Simulation summary

Al(111)-supported Sb6 cluster, lowest heaped or upright form
functional: r2SCAN+rVV10
smallest Sb-Sb separation within the cluster: 2.84 angstrom
shortest adsorbate–Al(surface) distance: 2.72 angstrom
μ$_{spin}$(cluster), Hirshfeld: 0.0 μB
adhesion energy of the cluster to the support, without cluster relaxation energy (positive = attractive): 9.17 eV

supported antimony cluster of 5 atoms on uncovered CoSi$_2$(111) (Si-Co-Si trilayer-terminated), lowest heaped or upright form
functional: r2SCAN+rVV10
smallest Sb-Sb separation within the cluster: 2.88 angstrom
shortest adsorbate–Co(surface) distance: 2.57 angstrom
total Bader charge of the cluster: 0.38 e
μ$_{spin}$(cluster), Hirshfeld: 0.0 μB
adhesion energy of the cluster to the support, without cluster relaxation energy (positive = attractive): 10.03 eV

adsorbed antimony cluster of 2 atoms on the clean Ta-terminated θ-TaN(0001) surface, lowest flat-lying form
functional: GGA-PBEsol
smallest Sb-Sb separation within the cluster: 3.64 angstrom
shortest adsorbate–Ta(surface) distance: 2.73 angstrom
total Bader charge of the cluster: -0.96 e
μ$_{spin}$(cluster), Hirshfeld: 0.0 μB
adhesion energy of the cluster to the support, without cluster relaxation energy (positive = attractive): 9.31 eV